Computed values

Li2CaMgCl6 (space group R3) by r2SCAN shifted to the HSE06 gap => optical absorption edge at 1 μm⁻¹ (direct transitions only) 7.13 eV, calculated absorption onset energy minus bandgap 0.05 eV, optical absorption edge at 10 μm⁻¹ (direct transitions only) 7.42 eV, direct absorption coefficient at 589 nm 0.00 per μm, ideal solar cell efficiency for a 0.5 μm thick absorber with direct absorption only 0.0 %
Cs3AgSe2O8 (space group P-3m1, No. 164) by r2SCAN shifted to the HSE06 gap => optical absorption edge at 1 μm⁻¹ (direct transitions only) 5.16 eV, calculated absorption onset energy minus bandgap 0.73 eV, optical absorption edge at 10 μm⁻¹ (direct transitions only) 5.96 eV, direct absorption coefficient at 589 nm 0.00 per μm, ideal solar cell efficiency for a 0.5 μm thick absorber with direct absorption only 0.0 %
Rb4P2O7 (space group P6_3/mmc, No. 194) by r2SCAN shifted to the HSE06 gap => optical absorption edge at 1 μm⁻¹ (direct transitions only) 6.80 eV, calculated absorption onset energy minus bandgap 1.45 eV, optical absorption edge at 10 μm⁻¹ (direct transitions only) 8.18 eV, direct absorption coefficient at 589 nm 0.00 per μm, ideal solar cell efficiency for a 0.5 μm thick absorber with direct absorption only 0.0 %
Ba2As2O5 (space group P2_1/c, No. 14) by r2SCAN shifted to the HSE06 gap => optical absorption edge at 1 μm⁻¹ (direct transitions only) 4.16 eV, calculated absorption onset energy minus bandgap 0.03 eV, optical absorption edge at 10 μm⁻¹ (direct transitions only) 4.96 eV, direct absorption coefficient at 589 nm 0.00 per μm, ideal solar cell efficiency for a 0.5 μm thick absorber with direct absorption only 0.0 %
Ca2PN3 (space group Cmce, No. 64) by r2SCAN shifted to the HSE06 gap => optical absorption edge at 1 μm⁻¹ (direct transitions only) 4.13 eV, calculated absorption onset energy minus bandgap 0.23 eV, optical absorption edge at 10 μm⁻¹ (direct transitions only) 4.66 eV, direct absorption coefficient at 589 nm 0.00 per μm, ideal solar cell efficiency for a 0.5 μm thick absorber with direct absorption only 0.0 %
silver metaborate (space group C2/c, No. 15) by r2SCAN+rVV10 shifted to the HSE06 gap => optical absorption edge at 1 μm⁻¹ (direct transitions only) 4.08 eV, calculated absorption onset energy minus bandgap 0.89 eV, optical absorption edge at 10 μm⁻¹ (direct transitions only) 4.78 eV, direct absorption coefficient at 589 nm 0.00 per μm, ideal solar cell efficiency for a 0.5 μm thick absorber with direct absorption only 0.7 %
SnCrLi2F6 (space group P1, No. 1) by r2SCAN+U shifted to the HSE06 gap => optical absorption edge at 1 μm⁻¹ (direct transitions only) 4.09 eV, calculated absorption onset energy minus bandgap 0.08 eV, optical absorption edge at 10 μm⁻¹ (direct transitions only) 5.83 eV, direct absorption coefficient at 589 nm 0.00 per μm, ideal solar cell efficiency for a 0.5 μm thick absorber with direct absorption only 0.0 %
C8H12Cu2O8P2 (space group P2_1/c, No. 14) by r2SCAN+rVV10 shifted to the HSE06 gap => optical absorption edge at 1 μm⁻¹ (direct transitions only) 3.05 eV, calculated absorption onset energy minus bandgap 0.05 eV, optical absorption edge at 10 μm⁻¹ (direct transitions only) 5.52 eV, direct absorption coefficient at 589 nm 0.00 per μm, ideal solar cell efficiency for a 0.5 μm thick absorber with direct absorption only 3.9 %
K4U5O21Te2 (space group P-1, No. 2) by r2SCAN shifted to the HSE06 gap => optical absorption edge at 1 μm⁻¹ (direct transitions only) 3.86 eV, calculated absorption onset energy minus bandgap 0.07 eV, optical absorption edge at 10 μm⁻¹ (direct transitions only) 4.65 eV, direct absorption coefficient at 589 nm 0.00 per μm, ideal solar cell efficiency for a 0.5 μm thick absorber with direct absorption only 0.2 %
lithium hydrazinium tetrafluoroberyllate (space group Pna2_1, No. 33) by r2SCAN shifted to the HSE06 gap => optical absorption edge at 1 μm⁻¹ (direct transitions only) 7.94 eV, calculated absorption onset energy minus bandgap 0.41 eV, optical absorption edge at 10 μm⁻¹ (direct transitions only) 9.89 eV, direct absorption coefficient at 589 nm 0.00 per μm, ideal solar cell efficiency for a 0.5 μm thick absorber with direct absorption only 0.0 %
Ra2H2S (space group P-3m1) by r2SCAN+rVV10 shifted to the HSE06 gap => optical absorption edge at 1 μm⁻¹ (direct transitions only) 3.36 eV, calculated absorption onset energy minus bandgap 0.06 eV, optical absorption edge at 10 μm⁻¹ (direct transitions only) 3.94 eV, direct absorption coefficient at 589 nm 0.00 per μm, ideal solar cell efficiency for a 0.5 μm thick absorber with direct absorption only 1.9 %
HgMn3Cl8 (space group R-3m) by r2SCAN+U+rVV10 shifted to the HSE06 gap => optical absorption edge at 1 μm⁻¹ (direct transitions only) 4.29 eV, calculated absorption onset energy minus bandgap 1.03 eV, optical absorption edge at 10 μm⁻¹ (direct transitions only) 5.27 eV, direct absorption coefficient at 589 nm 0.00 per μm, ideal solar cell efficiency for a 0.5 μm thick absorber with direct absorption only 0.1 %
In4Sn3O12 (space group P1) by r2SCAN shifted to the HSE06 gap => optical absorption edge at 1 μm⁻¹ (direct transitions only) 3.12 eV, calculated absorption onset energy minus bandgap 0.37 eV, optical absorption edge at 10 μm⁻¹ (direct transitions only) 4.13 eV, direct absorption coefficient at 589 nm 0.00 per μm, ideal solar cell efficiency for a 0.5 μm thick absorber with direct absorption only 4.0 %
lanthanum oxytelluride (space group I4/mmm, No. 139) by r2SCAN shifted to the HSE06 gap => optical absorption edge at 1 μm⁻¹ (direct transitions only) 3.06 eV, calculated absorption onset energy minus bandgap 0.28 eV, optical absorption edge at 10 μm⁻¹ (direct transitions only) 3.18 eV, direct absorption coefficient at 589 nm 0.00 per μm, ideal solar cell efficiency for a 0.5 μm thick absorber with direct absorption only 3.5 %
Ba5OS4 (space group I4, No. 79) by r2SCAN+rVV10 shifted to the HSE06 gap => optical absorption edge at 1 μm⁻¹ (direct transitions only) 3.34 eV, calculated absorption onset energy minus bandgap 0.11 eV, optical absorption edge at 10 μm⁻¹ (direct transitions only) 3.63 eV, direct absorption coefficient at 589 nm 0.00 per μm, ideal solar cell efficiency for a 0.5 μm thick absorber with direct absorption only 2.0 %
Cs2BrF (space group P4/nmm, No. 129) by r2SCAN+rVV10 shifted to the HSE06 gap => optical absorption edge at 1 μm⁻¹ (direct transitions only) 5.48 eV, calculated absorption onset energy minus bandgap 0.03 eV, optical absorption edge at 10 μm⁻¹ (direct transitions only) 6.12 eV, direct absorption coefficient at 589 nm 0.00 per μm, ideal solar cell efficiency for a 0.5 μm thick absorber with direct absorption only 0.0 %
CoMgRbCl5 (space group C2/c, No. 15) by r2SCAN+U+rVV10 shifted to the HSE06 gap => optical absorption edge at 1 μm⁻¹ (direct transitions only) 4.81 eV, calculated absorption onset energy minus bandgap 0.02 eV, optical absorption edge at 10 μm⁻¹ (direct transitions only) 4.87 eV, direct absorption coefficient at 589 nm 0.00 per μm, ideal solar cell efficiency for a 0.5 μm thick absorber with direct absorption only 0.0 %
indium thiobromide (space group P2_1/c, No. 14) by r2SCAN+rVV10 shifted to the HSE06 gap => optical absorption edge at 1 μm⁻¹ (direct transitions only) 3.41 eV, calculated absorption onset energy minus bandgap 0.19 eV, optical absorption edge at 10 μm⁻¹ (direct transitions only) 4.07 eV, direct absorption coefficient at 589 nm 0.00 per μm, ideal solar cell efficiency for a 0.5 μm thick absorber with direct absorption only 1.8 %
PuLa3Cs3O8 (space group R-3m, No. 166) by r2SCAN shifted to the HSE06 gap => optical absorption edge at 1 μm⁻¹ (direct transitions only) 3.31 eV, calculated absorption onset energy minus bandgap 0.23 eV, optical absorption edge at 10 μm⁻¹ (direct transitions only) 5.70 eV, direct absorption coefficient at 589 nm 0.00 per μm, ideal solar cell efficiency for a 0.5 μm thick absorber with direct absorption only 1.3 %
Al4Ac3LaO12 (space group R-3m, No. 166) by r2SCAN shifted to the HSE06 gap => optical absorption edge at 1 μm⁻¹ (direct transitions only) 5.84 eV, calculated absorption onset energy minus bandgap 0.48 eV, optical absorption edge at 10 μm⁻¹ (direct transitions only) 6.84 eV, direct absorption coefficient at 589 nm 0.00 per μm, ideal solar cell efficiency for a 0.5 μm thick absorber with direct absorption only 0.0 %
KCeMgBr6 (space group P-31c) by r2SCAN+U shifted to the HSE06 gap => optical absorption edge at 1 μm⁻¹ (direct transitions only) 6.15 eV, calculated absorption onset energy minus bandgap 1.34 eV, optical absorption edge at 10 μm⁻¹ (direct transitions only) 7.12 eV, direct absorption coefficient at 589 nm 0.00 per μm, ideal solar cell efficiency for a 0.5 μm thick absorber with direct absorption only 0.0 %
C8H10Br3NO8Pb (space group P-1) by r2SCAN+rVV10 shifted to the HSE06 gap => optical absorption edge at 1 μm⁻¹ (direct transitions only) 4.04 eV, calculated absorption onset energy minus bandgap 0.16 eV, optical absorption edge at 10 μm⁻¹ (direct transitions only) 4.30 eV, direct absorption coefficient at 589 nm 0.00 per μm, ideal solar cell efficiency for a 0.5 μm thick absorber with direct absorption only 0.0 %
C4H10N10O8P2Zn3 (space group C2/c, No. 15) by r2SCAN+rVV10 shifted to the HSE06 gap => optical absorption edge at 1 μm⁻¹ (direct transitions only) 5.89 eV, calculated absorption onset energy minus bandgap 0.36 eV, optical absorption edge at 10 μm⁻¹ (direct transitions only) 5.96 eV, direct absorption coefficient at 589 nm 0.00 per μm, ideal solar cell efficiency for a 0.5 μm thick absorber with direct absorption only 0.0 %
SnTl2K2Br6 (space group C2/m, No. 12) by r2SCAN+rVV10 shifted to the HSE06 gap => optical absorption edge at 1 μm⁻¹ (direct transitions only) 3.25 eV, calculated absorption onset energy minus bandgap 0.10 eV, optical absorption edge at 10 μm⁻¹ (direct transitions only) 3.54 eV, direct absorption coefficient at 589 nm 0.00 per μm, ideal solar cell efficiency for a 0.5 μm thick absorber with direct absorption only 2.4 %
Cs3AcTa2O8 (space group P-3m1) by r2SCAN shifted to the HSE06 gap => optical absorption edge at 1 μm⁻¹ (direct transitions only) 6.27 eV, calculated absorption onset energy minus bandgap 0.47 eV, optical absorption edge at 10 μm⁻¹ (direct transitions only) 6.80 eV, direct absorption coefficient at 589 nm 0.00 per μm, ideal solar cell efficiency for a 0.5 μm thick absorber with direct absorption only 0.0 %
CaRb2P2O6 (space group R-3m, No. 166) by r2SCAN shifted to the HSE06 gap => optical absorption edge at 1 μm⁻¹ (direct transitions only) 7.44 eV, calculated absorption onset energy minus bandgap 1.05 eV, optical absorption edge at 10 μm⁻¹ (direct transitions only) 7.71 eV, direct absorption coefficient at 589 nm 0.00 per μm, ideal solar cell efficiency for a 0.5 μm thick absorber with direct absorption only 0.0 %
BaSiSe3 (space group C2/m, No. 12) by r2SCAN+rVV10 shifted to the HSE06 gap => optical absorption edge at 1 μm⁻¹ (direct transitions only) 3.29 eV, calculated absorption onset energy minus bandgap 0.31 eV, optical absorption edge at 10 μm⁻¹ (direct transitions only) 3.59 eV, direct absorption coefficient at 589 nm 0.00 per μm, ideal solar cell efficiency for a 0.5 μm thick absorber with direct absorption only 2.3 %
Zn4Cu2Sr9O14 (space group C2/m, No. 12) by r2SCAN shifted to the HSE06 gap => optical absorption edge at 1 μm⁻¹ (direct transitions only) 4.11 eV, calculated absorption onset energy minus bandgap 0.48 eV, optical absorption edge at 10 μm⁻¹ (direct transitions only) 4.69 eV, direct absorption coefficient at 589 nm 0.00 per μm, ideal solar cell efficiency for a 0.5 μm thick absorber with direct absorption only 0.1 %
Cs3TlS2O8 (space group P-3m1, No. 164) by r2SCAN shifted to the HSE06 gap + spin-orbit coupling => optical absorption edge at 1 μm⁻¹ (direct transitions only) 5.56 eV, calculated absorption onset energy minus bandgap 0.29 eV, optical absorption edge at 10 μm⁻¹ (direct transitions only) 5.75 eV, direct absorption coefficient at 589 nm 0.00 per μm, ideal solar cell efficiency for a 0.5 μm thick absorber with direct absorption only 0.0 %
chondrodite (Mg5Si2O8F2) by r2SCAN shifted to the HSE06 gap => optical absorption edge at 1 μm⁻¹ (direct transitions only) 7.56 eV, calculated absorption onset energy minus bandgap 0.53 eV, optical absorption edge at 10 μm⁻¹ (direct transitions only) 8.18 eV, direct absorption coefficient at 589 nm 0.00 per μm, ideal solar cell efficiency for a 0.5 μm thick absorber with direct absorption only 0.0 %
Fr3VCl6·4H2O (space group Immm, No. 71) by r2SCAN+U shifted to the HSE06 gap => optical absorption edge at 1 μm⁻¹ (direct transitions only) 6.10 eV, calculated absorption onset energy minus bandgap 2.59 eV, optical absorption edge at 10 μm⁻¹ (direct transitions only) 6.31 eV, direct absorption coefficient at 589 nm 0.00 per μm, ideal solar cell efficiency for a 0.5 μm thick absorber with direct absorption only 0.0 %
HfSm3Na3S8 (space group R-3m, No. 166) by r2SCAN shifted to the HSE06 gap (remark: 4f levels left out) => optical absorption edge at 1 μm⁻¹ (direct transitions only) 3.48 eV, calculated absorption onset energy minus bandgap 0.70 eV, optical absorption edge at 10 μm⁻¹ (direct transitions only) 3.64 eV, direct absorption coefficient at 589 nm 0.00 per μm, ideal solar cell efficiency for a 0.5 μm thick absorber with direct absorption only 2.6 %